DFT results

HSE06 run on ordered Hg0.75Zn0.25Te (space group P-43m) finished: calculated band gap = 0.5 eV
r2SCAN run on ZrMo3O8 (space group P3m1) finished: calculated band gap = 1.0 eV